Computed values

Formula; Case; Theory; Remark; Result
amorphous ternary oxide containing indium and zinc in a mole ratio of 1 to 5; "Zn atom (bonded to 4 O; 3.90 Å from the defect) at an O vacancy holding one H (charge +1; as H on metal; the missing O was bonded to 2 In and 1 Zn; nearest metals Zn at 2.0 Å, In at 2.1 Å, In at 2.5 Å, Zn at 2.8 Å and Zn at 3.2 Å)"; HSE06 on r²SCAN geometries; "such values missed their lab check; a learned potential made the glass"; quadrupole coupling C_Q of ⁶⁷Zn -12.4 MHz
amorphous multicomponent oxide with In, Ga and Zn cations in a mole ratio of 3:1:1; "Zn atom (with a share of the trapped electrons; neighbours O at 1.96 and 2.06 Å; nearest metal Zn at 2.51 Å; 1.87 Å from the defect) at an O vacancy with one H 2.1 Å away (charge -1; as H on metal; the missing O was bonded to 1 In and 3 Zn; the metals nearest to the vacant site are Zn at 1.6 Å, Zn at 1.9 Å, In at 2.0 Å, Zn at 2.7 Å and Zn at 3.3 Å)"; LAK on r²SCAN geometries; "such values missed their lab check; a learned potential made the glass; it may ionize in a larger cell; metals trap two of the electrons, and in HSE06 such forms are almost never as stable as charge +1"; "quadrupole coupling C_Q of ⁶⁷Zn 38.0 MHz; field-gradient asymmetry η 0.57"
amorphous ternary oxide containing indium and zinc in a mole ratio of 1 to 3; "Zn atom (bonded to 4 O; 2.24 Å from the defect) at interstitial H (charge -1; as a hydroxyl; nearest metals Zn at 2.2 Å, Zn at 2.4 Å, Zn at 2.5 Å, Zn at 2.5 Å and Zn at 2.6 Å)"; LAK on r²SCAN geometries; "such values missed their lab check; a learned potential made the glass; it may ionize in a larger cell; metals trap two of the electrons, and in HSE06 such forms are almost never as stable as charge +1"; quadrupole coupling C_Q of ⁶⁷Zn 38.9 MHz
amorphous ternary oxide containing gallium and zinc in a mole ratio of 1 to 1; "Zn atom (bonded to 4 O; to 5 O without the defect; 3.97 Å from the defect) at interstitial H (charge -1; as H on metal; nearest metals Ga at 1.6 Å, Zn at 1.7 Å, Zn at 2.7 Å, Ga at 2.7 Å and Ga at 3.2 Å)"; HSE06 on r²SCAN geometries; "such values missed their lab check; a learned potential made the glass; usually not the lowest form at this charge; includes a lasting rearrangement of the glass"; quadrupole coupling C_Q of ⁶⁷Zn 15.0 MHz
amorphous ternary oxide containing gallium and zinc in a mole ratio of 1 to 5; "Zn atom (bonded to 4 O; 2.69 Å from the defect) at interstitial H (charge -1; as a hydroxyl; nearest metals Ga at 2.3 Å, Zn at 2.6 Å, Zn at 2.7 Å, Ga at 2.7 Å and Ga at 3.4 Å)"; HSE06 on r²SCAN geometries; "such values missed their lab check; a learned potential made the glass; metals trap two of the electrons, and in HSE06 such forms are almost never as stable as charge +1; the sign means little, as η is near 1"; quadrupole coupling C_Q of ⁶⁷Zn 23.9 MHz
amorphous multicomponent oxide with In, Ga and Zn cations in a mole ratio of 2:1:3; "Zn atom (bonded to 4 O; 3.58 Å from the defect) at an O vacancy holding one H (charge +1; as H on metal; the missing O was bonded to 1 Ga and 3 Zn; nearest metals Zn at 1.8 Å, Zn at 2.0 Å, Zn at 2.3 Å, Ga at 2.9 Å and Zn at 3.4 Å)"; HSE06 on r²SCAN geometries; "such values missed their lab check; a learned potential made the glass"; quadrupole coupling C_Q of ⁶⁷Zn 19.6 MHz
amorphous ternary oxide containing gallium and zinc in a mole ratio of 2 to 1; "Zn atom (bonded to 5 O; 3.62 Å from the defect) at an O vacancy holding one H (charge -1; as H on metal; the missing O was bonded to 2 Ga and 1 Zn; nearest metals Ga at 1.4 Å, Zn at 1.8 Å, Ga at 2.2 Å, Ga at 3.1 Å and Ga at 3.2 Å)"; LAK on r²SCAN geometries; "such values missed their lab check; a learned potential made the glass; metals trap two of the electrons; the sign means little, as η is near 1"; quadrupole coupling C_Q of ⁶⁷Zn -18.0 MHz
amorphous In-Zn oxide (In:Zn = 1:2); "Zn atom (bonded to 5 O; to 4 O without the defect; 2.70 Å from the defect) at an O vacancy (charge +2; the missing O was bonded to 2 In and 2 Zn; nearest metals Zn at 2.2 Å, Zn at 2.7 Å, In at 2.8 Å, In at 3.0 Å and Zn at 3.1 Å)"; LAK on r²SCAN geometries; "such values missed their lab check; a learned potential made the glass; the sign means little, as η is near 1"; quadrupole coupling C_Q of ⁶⁷Zn -22.4 MHz
amorphous In-Ga-Zn oxide (In:Ga:Zn = 1:4:1); "Zn atom (bonded to 4 O; 3.74 Å from the defect) at an O vacancy (charge +2; the missing O was bonded to 1 In and 3 Ga; nearest metals Ga at 2.1 Å, Ga at 2.2 Å, Ga at 2.3 Å, In at 2.5 Å and Ga at 3.1 Å)"; DFT (r2SCAN); "such values missed their lab check; a learned potential made the glass; includes a lasting rearrangement of the glass"; "quadrupole coupling C_Q of ⁶⁷Zn 21.5 MHz; field-gradient asymmetry η 0.77"
amorphous ternary oxide containing indium and zinc in a mole ratio of 5 to 1; "Zn atom (bonded to 4 O; 3.70 Å from the defect) at an O vacancy holding one H (charge +1; as H on metal; the missing O was bonded to 4 In; nearest metals In at 2.0 Å, In at 2.4 Å, In at 2.4 Å, In at 2.9 Å and In at 3.4 Å)"; HSE06 on r²SCAN geometries; "such values missed their lab check; a learned potential made the glass"; quadrupole coupling C_Q of ⁶⁷Zn 26.1 MHz
amorphous Ga-Zn oxide (Ga:Zn = 1:2); "Zn atom (bonded to 4 O; 3.81 Å from the defect) at interstitial H (charge -1; as H on metal; nearest metals Zn at 1.6 Å, Zn at 1.7 Å, Zn at 2.0 Å, Zn at 2.7 Å and Zn at 3.4 Å)"; HSE06 on r²SCAN geometries; "such values missed their lab check; a learned potential made the glass; usually not the lowest form at this charge"; quadrupole coupling C_Q of ⁶⁷Zn -8.2 MHz
amorphous multicomponent oxide with In, Ga and Zn cations in a mole ratio of 1:3:6; "Zn atom (bonded to 4 O; to 5 O without the defect; 3.08 Å from the defect) at an O vacancy holding one H (charge -1; as H on metal; the missing O was bonded to 1 Ga and 3 Zn; nearest metals Zn at 1.7 Å, Ga at 1.8 Å, Zn at 2.1 Å, Zn at 2.1 Å and Ga at 3.4 Å)"; HSE06 on r²SCAN geometries; "such values missed their lab check; a learned potential made the glass; it may ionize in a larger cell; metals trap two of the electrons, and in HSE06 such forms are almost never as stable as charge +1"; quadrupole coupling C_Q of ⁶⁷Zn 22.5 MHz
amorphous multicomponent oxide with In, Ga and Zn cations in a mole ratio of 2:1:2; "Zn atom (bonded to 4 O; 3.88 Å from the defect) at an O vacancy holding one H (charge -1; as H on metal; the missing O was bonded to 3 In and 1 Ga; nearest metals Ga at 1.8 Å, In at 2.2 Å, In at 2.4 Å, In at 2.5 Å and Ga at 3.4 Å)"; DFT (r2SCAN); "such values missed their lab check; a learned potential made the glass; it may ionize in a larger cell; metals trap two of the electrons, and in HSE06 such forms are almost never as stable as charge +1"; "quadrupole coupling C_Q of ⁶⁷Zn 23.7 MHz; field-gradient asymmetry η 0.19"
amorphous In-Ga-Zn oxide (In:Ga:Zn = 1:2:1); "Zn atom (with a share of the trapped electrons; neighbours O at 2.06 and 2.06 Å; nearest metal Ga at 2.95 Å; 4.62 Å from the defect) at an O vacancy holding one H (charge -1; as H on metal; the missing O was bonded to 2 In, 1 Ga and 1 Zn; nearest metals Zn at 1.9 Å, In at 2.3 Å, In at 2.3 Å, Ga at 2.5 Å and In at 3.4 Å)"; HSE06 on r²SCAN geometries; "such values missed their lab check; a learned potential made the glass; it may ionize in a larger cell; metals trap two of the electrons, and in HSE06 such forms are almost never as stable as charge +1"; "quadrupole coupling C_Q of ⁶⁷Zn 29.3 MHz; field-gradient asymmetry η 0.27"
amorphous In-Zn oxide (In:Zn = 1:1); Zn atom (bonded to 4 O at 1.88 to 2.07 Å), defect-free, quenched sample 6; HSE06 on r²SCAN geometries; "such values missed their lab check; a learned potential made the glass"; quadrupole coupling C_Q of ⁶⁷Zn -32.1 MHz
amorphous multicomponent oxide with In, Ga and Zn cations in a mole ratio of 3:2:1; "Zn atom (neighbours O at 1.95, 1.98, 2.16 and 2.28 Å; H at 1.77 Å; nearest metal In at 3.10 Å; 1.77 Å from the defect) at interstitial H (charge -1; as H on metal; nearest metals Zn at 1.8 Å, In at 1.8 Å, In at 2.7 Å, Zn at 3.3 Å and Zn at 3.3 Å)"; HSE06 on r²SCAN geometries; "such values missed their lab check; a learned potential made the glass; usually not the lowest form at this charge"; "quadrupole coupling C_Q of ⁶⁷Zn -26.3 MHz; field-gradient asymmetry η 0.51"